Relaxed structures from a DFT study of these cases:
- Pt on Si's site with added H near the interface of SiO2 on Si(001)
- Pt on Si's site near the interface of SiO2 on Si(001)

They can include metastable forms and reference structures, such as a clean host or a free molecule. Learned potentials proposed many of the starting structures, and made any amorphous part.

A periodic cell (H7O86PtSi165, charge -2, net moment 1 μB), relaxed in r2SCAN:
259
Lattice="12.1738 0 0 0 12.1738 0 -0.3008 0.1299 29.8115" pbc="T T T"
O 0.971 8.323 -0.002
O 5.978 6.065 0.1
Si 9.361 11.246 0.114
O 3.82 1.385 0.205
Si 2.467 8.946 0.409
Si 2.27 0.919 0.545
O 10.427 10.094 0.483
Si 4.489 5.548 0.644
Si 11.732 7.675 0.639
Si 7.119 10.56 0.637
Si 5.297 1.917 0.704
Si 11.915 3.906 0.738
Si 7.464 6.612 0.682
Si 9.567 3.284 0.901
O 9.873 0.317 0.994
Si 2.33 10.977 1.687
Si 3.524 7.336 1.829
Si 6.12 0.075 1.932
Si 7.21 8.583 1.942
Si 10.915 9.43 1.931
Si 1.125 2.428 1.952
Si 8.419 4.963 2.043
Si 12.107 5.866 1.988
Si 4.828 3.731 2.075
Si 9.667 1.391 2.221
Si 0.522 10.409 3.173
Si 4.18 11.554 3.157
Si 2.926 3.134 3.324
Si 1.77 6.635 3.268
Si 5.331 8.003 3.252
Si 9.048 9.086 3.34
Si 7.813 0.682 3.442
Si 6.649 4.279 3.42
Si 10.254 5.549 3.396
Si 11.589 1.772 3.45
Si 3.55 1.214 4.573
Si 1.13 8.542 4.556
Si 4.755 9.797 4.641
Si 10.885 3.668 4.697
Si 2.37 4.911 4.733
Si 5.998 6.172 4.656
Si 8.447 10.954 4.681
Si -0.043 12.102 4.732
Si 7.212 2.475 4.798
Si 9.658 7.337 4.773
Si 1.785 0.601 6.031
Si 5.337 1.829 6.031
Si 11.528 7.962 6.036
Si 2.934 9.147 5.989
Si 6.599 10.361 6.025
Si 9.075 3.063 6.086
Si 0.525 4.298 6.058
Si 4.206 5.522 6.055
Si 7.806 6.729 6.075
Si 10.267 11.547 6.059
Si 9.678 1.221 7.412
Si 1.147 2.447 7.381
Si 4.78 3.668 7.398
Si 8.443 4.892 7.423
Si -0.066 6.125 7.41
Si 3.567 7.344 7.399
Si 7.205 8.553 7.428
Si 10.884 9.748 7.435
Si 2.36 10.957 7.397
Si 5.985 12.189 7.392
Si 7.826 0.631 8.744
Si 11.498 1.856 8.763
Si 2.955 3.075 8.758
Si 6.614 4.261 8.765
Si 10.276 5.515 8.77
Si 1.756 6.714 8.775
Si 5.388 7.928 8.789
Si 9.047 9.132 8.79
Si 0.536 10.38 8.779
Si 4.176 11.56 8.767
Si -0.071 0.046 10.132
Si 3.558 1.237 10.105
Si 7.242 2.45 10.129
Si 10.92 3.694 10.135
Si 2.37 4.883 10.145
Si 5.99 6.073 10.141
Si 1.12 8.537 10.122
Si 4.766 9.747 10.146
Si 8.432 10.99 10.112
Si 9.651 7.301 10.16
Si 1.747 0.651 11.507
Si 5.394 1.834 11.455
Si 9.072 3.107 11.482
Si 0.556 4.323 11.532
Si 4.177 5.493 11.536
Si 7.816 6.667 11.515
Si 11.491 7.886 11.5
Si 2.948 9.071 11.492
Si 6.607 10.373 11.474
Si 10.255 11.623 11.467
Si 9.692 1.302 12.84
Si 7.181 8.527 12.808
Si 10.835 9.763 12.767
Si 2.317 10.929 12.778
Si 5.987 12.203 12.833
Si 1.194 2.49 12.91
Si 4.806 3.62 12.858
Si 8.469 4.872 12.94
Si 0.118 6.171 12.925
Si 3.46 7.257 12.92
Si 8.994 9.191 14.118
Si 0.461 10.378 14.114
Si 4.142 11.485 14.134
Si 7.824 0.744 14.156
Si 11.499 1.932 14.246
Si 10.408 5.562 14.177
Si 5.342 7.932 14.15
Si 3.076 2.943 14.313
Si 6.586 4.218 14.28
Pt 1.809 6.713 14.486
Si 8.348 11.055 15.422
Si 5.968 6.143 15.503
Si 9.736 7.422 15.461
Si -0.122 12.177 15.453
Si 3.597 1.038 15.609
Si 10.959 3.769 15.635
Si 2.607 4.802 15.613
H 2.873 7.126 15.636
Si 0.971 8.636 15.57
Si 4.723 9.713 15.562
Si 7.166 2.389 15.75
Si 7.944 6.586 16.638
Si 10.229 11.467 16.741
Si 1.78 0.102 16.832
Si 2.738 9.387 16.849
Si 6.408 10.888 16.752
Si 8.925 3.565 16.873
Si 0.751 4.337 16.931
Si 11.225 8.555 16.927
Si 5.541 1.024 16.978
O 8.315 5.067 17.144
Si 4.367 5.463 17.08
O 10.611 10.005 17.383
O 2.395 10.883 17.448
O 0.444 5.797 17.604
H 9.947 0.236 17.86
H 5.043 4.398 17.893
O 7.816 7.592 17.929
O 1.234 0.821 18.196
O 3.025 8.397 18.161
O 6.88 10.146 18.164
O 1.018 3.416 18.284
O 9.26 3.112 18.426
O 11.356 7.868 18.417
Si 4.118 7.28 18.622
Si 11.742 6.364 18.819
Si 6.998 8.662 18.802
O 10.405 5.482 19.002
O 5.499 8.084 18.977
Si 1.579 2.126 19.059
Si 4.613 1.35 19.175
O 3.196 2.183 19.256
Si 9.692 4.163 19.583
O 4.36 12.032 19.823
O 3.701 6.718 20.135
O 5.623 2.147 20.179
O 0.439 6.343 20.172
O 7.799 8.812 20.208
O 8.418 4.652 20.435
O 0.798 1.974 20.483
O 10.754 3.421 20.524
H 2.144 11.015 20.57
O 6.073 5.732 20.792
Si 3.472 11.399 21.037
O 10.593 0.87 21.148
O 8.001 1.473 21.073
H 2.408 7.965 21.095
O 8.714 11.144 21.13
Si 11.54 2.199 21.188
Si 4.7 6.365 21.37
Si 6.549 2.038 21.491
Si 7.275 4.932 21.509
Si 8.11 9.694 21.518
Si 9.108 0.442 21.641
Si 0.55 6.935 21.655
O 4.205 10.106 21.687
O 1.745 8.012 21.795
O 6.732 3.524 22.112
O 11.335 7.649 22.062
O 3.34 0.349 22.208
O 5.065 7.7 22.203
O 4.013 5.247 22.321
O 6.725 9.827 22.336
O 9.192 9.023 22.502
O 5.862 1.085 22.626
O 0.768 5.661 22.638
Si 5.234 9.26 22.583
O 11.772 2.638 22.735
O 7.775 5.84 22.763
Si 4.336 1.137 23.194
O 3.894 2.686 23.171
O 9.968 4.57 23.211
Si 10.389 8.234 23.212
O 9.02 0.535 23.263
Si 3.879 4.236 23.571
Si 10.998 3.506 23.856
Si 8.95 5.651 23.855
O 9.737 7.038 24.104
Si 1.073 5.3 24.17
O 11.274 9.154 24.222
O 4.976 9.427 24.189
O 2.46 4.505 24.288
O 11.292 0.234 24.46
Si 9.841 0.932 24.585
O 4.248 0.454 24.674
O -0.09 4.317 24.743
O 5.044 4.506 24.677
O 10.092 2.519 24.761
O 1.136 6.663 25.023
O 1.694 11.991 24.957
O 4.798 7.048 25.13
O 8.381 5.115 25.264
Si 5.428 8.503 25.442
O 7.055 8.487 25.601
Si 0.218 12.155 25.602
Si 3.088 12.275 25.748
Si 11.172 9.375 25.83
O 9.061 0.434 25.889
Si 4.941 5.614 25.853
O 9.581 9.423 26.102
O -0.247 10.747 26.297
Si 1.116 7.372 26.471
O 2.257 8.521 26.495
O 0.315 1.313 26.564
O 11.861 8.132 26.629
Si 8.063 9.259 26.619
O 2.911 1.392 26.721
Si 7.745 5.074 26.741
O 6.274 5.741 26.747
O 3.309 11.002 26.718
O 3.672 5.247 26.763
O 7.446 10.747 26.809
O 4.814 8.97 26.872
O 7.455 3.551 27.183
Si 8.276 12.087 27.179
Si 3.32 9.477 27.25
Si 1.56 1.921 27.456
O 1.751 3.543 27.612
O 1.382 6.204 27.584
O 7.274 1.034 27.752
Si 2.475 5.003 27.812
O 8.727 5.877 27.755
O 8.159 8.466 28.021
Si 7.288 2.514 28.405
O 9.32 11.712 28.354
Si 8.734 7.149 28.797
O 3.015 9.381 28.837
O 1.279 1.2 28.88
H -0.165 4.274 29.138
O 5.894 2.604 29.24
H 6.037 10.475 29.201
O 8.566 2.798 29.344
O 3.16 5.154 29.272
O 10.267 7.426 29.318

A periodic cell (H7O86PtSi165, charge -2, net moment 1 μB), relaxed in r2SCAN:
259
Lattice="12.1738 0 0 0 12.1738 0 -0.3008 0.1299 29.8115" pbc="T T T"
O 0.97 8.343 -0.002
O 5.978 6.081 0.102
Si 9.36 11.265 0.118
O 3.815 1.407 0.203
Si 2.465 8.964 0.411
Si 2.266 0.939 0.545
O 10.425 10.111 0.481
Si 4.491 5.565 0.649
Si 11.731 7.695 0.639
Si 7.118 10.579 0.638
Si 5.292 1.938 0.704
Si 11.913 3.925 0.735
Si 7.464 6.627 0.685
Si 9.566 3.302 0.901
O 9.877 0.332 1.002
Si 2.326 10.998 1.683
Si 3.522 7.354 1.829
Si 6.117 0.096 1.929
Si 7.208 8.601 1.94
Si 10.913 9.45 1.929
Si 1.123 2.451 1.951
Si 8.418 4.979 2.046
Si 12.106 5.885 1.986
Si 4.828 3.75 2.079
Si 9.667 1.411 2.223
Si 5.329 8.023 3.249
Si 0.519 10.433 3.171
Si 4.174 11.578 3.151
Si 2.923 3.157 3.322
Si 1.768 6.657 3.267
Si 9.046 9.107 3.337
Si 7.81 0.705 3.439
Si 6.648 4.297 3.422
Si 10.254 5.57 3.395
Si 11.588 1.796 3.451
Si 3.548 1.237 4.569
Si 1.127 8.565 4.552
Si 4.749 9.821 4.631
Si 10.885 3.692 4.699
Si 2.369 4.934 4.731
Si 5.997 6.194 4.653
Si 8.445 10.976 4.674
Si -0.043 12.127 4.73
Si 7.21 2.494 4.799
Si 9.657 7.359 4.77
Si 1.784 0.628 6.028
Si 5.333 1.852 6.031
Si 11.527 7.987 6.032
Si 2.931 9.172 5.983
Si 6.59 10.388 6.01
Si 9.073 3.085 6.085
Si 0.526 4.322 6.057
Si 4.205 5.546 6.052
Si 7.805 6.751 6.07
Si 10.265 11.571 6.053
Si 5.982 0.035 7.387
Si 9.677 1.242 7.408
Si 1.148 2.473 7.381
Si 4.778 3.693 7.395
Si 8.44 4.915 7.421
Si -0.065 6.151 7.405
Si 3.564 7.37 7.392
Si 7.193 8.581 7.407
Si 10.884 9.775 7.43
Si 2.361 10.986 7.391
Si 7.822 0.653 8.737
Si 11.498 1.879 8.757
Si 2.957 3.103 8.759
Si 6.61 4.286 8.764
Si 10.277 5.538 8.761
Si 1.756 6.741 8.769
Si 5.387 7.954 8.778
Si 9.03 9.167 8.762
Si 0.539 10.413 8.773
Si 4.174 11.583 8.765
Si -0.064 0.078 10.132
Si 3.564 1.263 10.104
Si 7.239 2.47 10.122
Si 10.921 3.718 10.128
Si 2.38 4.917 10.145
Si 5.98 6.1 10.135
Si 9.622 7.334 10.119
Si 1.132 8.572 10.111
Si 4.769 9.771 10.14
Si 8.434 11.015 10.105
Si 11.455 7.955 11.431
Si 1.754 0.693 11.51
Si 5.396 1.858 11.46
Si 9.07 3.123 11.469
Si 0.567 4.351 11.523
Si 4.178 5.528 11.549
Si 7.813 6.691 11.497
Si 2.965 9.091 11.49
Si 6.613 10.397 11.467
Si 10.257 11.653 11.46
Si 9.694 1.325 12.835
Si -0.009 6.224 12.824
Si 7.19 8.548 12.795
Si 10.837 9.796 12.76
Si 2.333 10.959 12.762
Si 5.999 12.225 12.833
Si 1.206 2.531 12.925
Si 4.793 3.641 12.865
Si 8.432 4.878 12.914
Si 3.428 7.279 12.949
Si 10.356 5.555 14.128
Si 5.356 7.938 14.132
Si 9.001 9.204 14.111
Si 0.495 10.365 14.098
Si 4.155 11.505 14.131
Si 7.838 0.757 14.163
Si 11.508 1.944 14.236
Si 3.08 2.986 14.348
Si 6.578 4.225 14.275
Pt 1.69 6.571 14.39
H 0.478 6.138 15.36
Si 9.75 7.421 15.431
Si 8.373 11.066 15.428
Si -0.095 12.183 15.439
Si 5.997 6.16 15.493
Si 1.03 8.539 15.469
Si 4.782 9.728 15.537
Si 3.608 1.045 15.623
Si 10.985 3.797 15.615
Si 2.643 4.832 15.706
Si 7.184 2.408 15.754
Si 7.969 6.603 16.633
Si 10.276 11.444 16.729
Si 2.807 9.291 16.766
Si 6.438 10.908 16.764
Si 1.8 12.223 16.829
Si 8.957 3.588 16.865
Si 11.3 8.512 16.866
Si 5.558 1.039 16.986
Si 0.789 4.274 16.969
O 8.345 5.088 17.148
Si 4.443 5.468 17.105
O 10.704 9.971 17.311
O 2.344 10.762 17.331
O 0.512 5.693 17.732
H 10.007 0.173 17.883
H 5.136 4.403 17.903
O 7.828 7.609 17.922
O 3.066 8.342 18.106
O 6.899 10.159 18.176
O 1.319 0.67 18.267
O 0.945 3.245 18.252
O 9.299 3.13 18.416
O 11.415 7.835 18.36
Si 4.167 7.264 18.634
Si 7.021 8.674 18.81
Si 11.771 6.353 18.856
O 5.523 8.103 19.006
Si 1.582 2.03 19.076
O 10.41 5.51 19.058
Si 4.619 1.353 19.182
O 3.195 2.178 19.265
Si 9.713 4.164 19.595
O 4.364 12.029 19.819
O 3.719 6.723 20.143
O 5.62 2.151 20.195
O 0.452 6.396 20.216
O 7.831 8.814 20.212
O 8.424 4.619 20.446
O 0.805 1.913 20.505
O 10.783 3.411 20.521
H 2.151 11.015 20.571
O 6.086 5.731 20.803
Si 3.478 11.399 21.038
O 7.999 1.478 21.082
H 2.423 7.995 21.149
O 8.712 11.15 21.134
O 10.588 0.868 21.167
Si 11.55 2.185 21.2
Si 4.712 6.365 21.381
Si 6.549 2.044 21.505
Si 7.286 4.928 21.518
Si 8.119 9.698 21.527
Si 9.102 0.446 21.653
Si 0.564 6.963 21.703
O 4.208 10.104 21.687
O 1.776 8.02 21.864
O 6.733 3.528 22.13
O 11.352 7.687 22.097
O 3.347 0.352 22.206
O 5.074 7.7 22.216
O 4.018 5.249 22.329
O 6.727 9.827 22.332
O 9.195 9.041 22.525
O 5.863 1.09 22.639
Si 5.238 9.262 22.586
O 11.781 2.64 22.744
O 0.76 5.673 22.667
O 7.794 5.845 22.762
Si 4.335 1.142 23.2
O 3.891 2.691 23.18
O 9.989 4.587 23.22
Si 10.392 8.257 23.24
O 9.009 0.535 23.274
Si 3.882 4.241 23.582
Si 11.007 3.509 23.863
Si 8.963 5.662 23.862
O 9.741 7.052 24.121
Si 1.073 5.303 24.195
O 4.979 9.438 24.191
O 2.465 4.516 24.302
O 11.271 9.179 24.252
O 11.282 0.238 24.474
Si 9.832 0.94 24.592
O 4.241 0.459 24.678
O 5.045 4.513 24.687
O 10.086 2.527 24.757
O -0.082 4.307 24.762
O 1.126 6.665 25.049
O 1.686 12.002 24.967
O 4.803 7.058 25.132
O 8.386 5.123 25.266
Si 5.43 8.515 25.445
O 7.057 8.503 25.606
Si 0.211 12.171 25.615
Si 3.082 0.112 25.754
O 9.048 0.452 25.897
Si 4.943 5.626 25.859
Si 11.171 9.396 25.86
O 9.58 9.442 26.129
O -0.249 10.769 26.325
Si 1.113 7.386 26.491
O 2.256 8.534 26.499
O 0.31 1.337 26.565
Si 8.058 9.274 26.632
O 2.906 1.406 26.724
Si 7.749 5.087 26.743
O 11.861 8.151 26.654
O 3.308 11.015 26.723
O 3.673 5.268 26.771
O 6.278 5.755 26.751
O 7.438 10.762 26.82
O 4.814 8.983 26.874
O 7.458 3.565 27.184
Si 8.265 12.104 27.188
Si 3.32 9.49 27.254
Si 1.558 1.941 27.458
O 1.752 3.562 27.613
O 1.385 6.223 27.606
O 7.262 1.05 27.759
Si 2.478 5.019 27.821
O 8.73 5.892 27.756
O 8.146 8.478 28.032
Si 7.283 2.531 28.408
O 9.315 11.735 28.359
Si 8.732 7.163 28.802
O 3.017 9.395 28.841
O 1.274 1.22 28.881
H -0.167 4.294 29.135
O 5.888 2.63 29.239
H 6.037 10.496 29.2
O 8.561 2.812 29.348
O 3.164 5.161 29.28
O 10.265 7.444 29.319

A periodic cell (H7O86PtSi165, charge -1), relaxed in r2SCAN:
259
Lattice="12.1738 0 0 0 12.1738 0 -0.3008 0.1299 29.8115" pbc="T T T"
O 0.972 8.319 0.001
O 5.978 6.063 0.101
Si 9.361 11.243 0.109
O 3.818 1.381 0.208
Si 2.467 8.944 0.406
Si 2.267 0.917 0.541
O 10.423 10.087 0.481
Si 4.489 5.546 0.641
Si 11.733 7.671 0.637
Si 7.118 10.557 0.63
Si 5.296 1.913 0.699
Si 11.912 3.903 0.736
Si 7.465 6.609 0.677
Si 9.564 3.279 0.897
O 9.874 0.306 1.001
Si 2.326 10.975 1.683
Si 3.522 7.333 1.827
Si 6.118 0.071 1.926
Si 7.208 8.581 1.937
Si 10.911 9.425 1.927
Si 1.121 2.426 1.95
Si 8.415 4.957 2.041
Si 12.104 5.862 1.988
Si 4.826 3.728 2.071
Si 9.664 1.387 2.219
Si 5.329 8 3.247
Si 0.518 10.407 3.168
Si 4.176 11.551 3.15
Si 2.923 3.132 3.319
Si 1.768 6.632 3.265
Si 9.043 9.084 3.337
Si 7.808 0.678 3.438
Si 11.585 1.77 3.449
Si 6.644 4.273 3.418
Si 10.249 5.546 3.394
Si 3.547 1.21 4.566
Si 1.125 8.539 4.551
Si 4.75 9.795 4.635
Si 10.878 3.665 4.696
Si 2.366 4.907 4.729
Si 5.993 6.168 4.651
Si 8.441 10.952 4.678
Si -0.048 12.098 4.726
Si 7.204 2.466 4.797
Si 9.65 7.334 4.77
Si 1.78 0.598 6.021
Si 5.33 1.817 6.033
Si 4.202 5.517 6.049
Si 11.521 7.961 6.03
Si 2.93 9.144 5.983
Si 6.59 10.36 6.021
Si 9.067 3.058 6.084
Si 0.52 4.295 6.053
Si 7.798 6.726 6.073
Si 10.262 11.547 6.054
Si 9.67 1.217 7.409
Si 1.14 2.44 7.371
Si 4.777 3.662 7.389
Si 8.433 4.889 7.42
Si -0.075 6.124 7.402
Si 3.563 7.34 7.391
Si 7.192 8.552 7.423
Si 10.875 9.748 7.428
Si 2.355 10.956 7.388
Si 5.973 12.176 7.401
Si 7.818 0.627 8.743
Si 2.953 3.059 8.741
Si 11.494 1.854 8.757
Si 6.605 4.255 8.764
Si 10.267 5.515 8.762
Si 1.751 6.711 8.762
Si 5.38 7.922 8.791
Si 9.031 9.139 8.779
Si 0.528 10.39 8.764
Si 4.159 11.54 8.778
Si -0.079 0.048 10.129
Si 3.555 1.23 10.102
Si 7.244 2.449 10.128
Si 10.917 3.696 10.125
Si 2.371 4.87 10.117
Si 5.991 6.069 10.142
Si 9.621 7.304 10.142
Si 1.106 8.542 10.096
Si 8.414 10.985 10.114
Si 4.742 9.721 10.168
Si 5.4 1.82 11.447
Si 1.742 0.653 11.502
Si 9.08 3.11 11.481
Si 0.567 4.323 11.509
Si 4.174 5.455 11.522
Si 7.81 6.667 11.527
Si 11.459 7.922 11.455
Si 2.901 9.045 11.515
Si 6.586 10.364 11.482
Si 10.24 11.63 11.46
Si 9.692 1.305 12.839
Si 0.131 6.221 12.838
Si 7.127 8.512 12.817
Si 10.797 9.768 12.759
Si 2.297 10.928 12.783
Si 5.98 12.199 12.838
Si 1.204 2.5 12.907
Si 4.843 3.609 12.852
Si 8.514 4.882 12.945
Si 3.406 7.177 12.925
Si 8.956 9.186 14.119
Si 0.426 10.388 14.104
Si 4.126 11.492 14.138
Si 7.824 0.744 14.154
Si 11.507 1.938 14.238
Si 10.466 5.596 14.197
Si 5.282 7.906 14.188
Si 3.102 2.954 14.303
Si 6.62 4.221 14.286
Pt 1.745 6.698 14.5
Si 8.345 11.058 15.422
Si 5.985 6.135 15.516
Si 9.739 7.442 15.466
Si -0.129 12.186 15.457
Si 3.598 1.048 15.621
Si 10.974 3.771 15.636
Si 2.679 4.826 15.621
Si 0.953 8.663 15.575
Si 4.717 9.728 15.572
Si 7.179 2.386 15.755
H 2.455 6.914 15.952
Si 7.957 6.593 16.651
Si 10.219 11.484 16.747
Si 1.773 0.11 16.836
Si 6.414 10.896 16.758
Si 8.936 3.568 16.878
Si 0.763 4.364 16.924
Si 11.214 8.574 16.947
Si 2.744 9.39 16.858
Si 5.546 1.028 16.986
O 8.32 5.069 17.139
Si 4.41 5.46 17.12
O 10.62 10.028 17.395
O 2.377 10.882 17.443
O 0.442 5.819 17.59
H 9.926 0.257 17.857
H 5.06 4.368 17.909
O 7.823 7.6 17.935
O 1.229 0.83 18.196
O 1.082 3.424 18.237
O 3.027 8.383 18.152
O 6.894 10.154 18.162
O 9.277 3.117 18.425
O 11.36 7.88 18.424
Si 4.133 7.289 18.646
Si 11.744 6.374 18.824
Si 7.011 8.675 18.813
O 10.409 5.489 18.984
O 5.507 8.105 18.975
Si 1.597 2.134 19.053
Si 4.626 1.342 19.188
O 3.211 2.178 19.249
Si 9.699 4.173 19.586
O 4.367 12.022 19.82
O 3.712 6.731 20.149
O 5.636 2.143 20.18
O 0.448 6.343 20.168
O 7.814 8.823 20.211
O 8.42 4.662 20.424
O 0.806 2.011 20.467
O 10.77 3.443 20.52
H 2.152 11.018 20.575
O 6.079 5.736 20.79
Si 3.48 11.397 21.046
O 10.605 0.887 21.133
O 8.013 1.477 21.067
H 2.417 7.972 21.107
O 8.734 11.15 21.128
Si 11.55 2.217 21.187
Si 4.713 6.37 21.387
Si 6.564 2.039 21.496
Si 7.282 4.938 21.509
Si 8.124 9.706 21.527
Si 9.124 0.451 21.638
Si 0.553 6.938 21.657
O 4.213 10.104 21.691
O 1.736 8.03 21.788
O 6.744 3.528 22.107
O 11.331 7.642 22.055
O 3.356 0.356 22.205
O 5.084 7.707 22.209
O 4.021 5.252 22.328
O 6.734 9.842 22.334
O 9.2 9.028 22.508
O 5.875 1.087 22.629
O 0.783 5.664 22.634
Si 5.248 9.268 22.593
O 11.782 2.648 22.733
O 7.785 5.846 22.758
Si 4.349 1.141 23.2
O 3.908 2.689 23.169
O 9.971 4.569 23.21
Si 10.396 8.233 23.214
O 9.036 0.547 23.258
Si 3.888 4.237 23.578
Si 11.005 3.511 23.859
Si 8.956 5.652 23.857
O 9.744 7.037 24.105
Si 1.083 5.304 24.17
O 11.287 9.15 24.219
O 4.989 9.432 24.195
O 2.466 4.503 24.289
O 11.303 0.234 24.455
Si 9.854 0.934 24.586
O 4.257 0.456 24.676
O -0.084 4.326 24.741
O 5.052 4.508 24.681
O 10.106 2.521 24.764
O 1.148 6.669 25.019
O 1.705 11.991 24.956
O 4.803 7.049 25.13
O 8.381 5.114 25.261
Si 5.437 8.503 25.448
O 7.064 8.483 25.602
Si 0.228 12.154 25.599
Si 11.182 9.375 25.828
Si 3.097 12.275 25.75
O 9.068 0.433 25.885
Si 4.947 5.617 25.857
O 9.59 9.422 26.097
O -0.238 10.747 26.294
Si 1.123 7.374 26.469
O 2.265 8.522 26.496
O 0.321 1.313 26.558
O 11.868 8.132 26.629
Si 8.073 9.257 26.617
O 2.917 1.392 26.724
Si 7.748 5.073 26.74
O 3.32 11.003 26.719
O 3.677 5.247 26.765
O 6.279 5.745 26.752
O 7.455 10.745 26.807
O 4.823 8.969 26.879
O 7.456 3.55 27.181
Si 8.281 12.087 27.174
Si 3.328 9.477 27.252
Si 1.564 1.922 27.453
O 1.753 3.544 27.61
O 1.386 6.204 27.581
O 7.276 1.032 27.746
Si 2.477 5.002 27.809
O 8.733 5.872 27.754
O 8.169 8.466 28.021
Si 7.287 2.51 28.4
O 9.324 11.716 28.353
Si 8.739 7.146 28.793
O 3.018 9.381 28.84
O 1.277 1.202 28.878
H -0.165 4.273 29.137
O 5.894 2.599 29.237
H 6.032 10.47 29.197
O 8.563 2.793 29.343
O 3.159 5.152 29.273
O 10.27 7.418 29.32
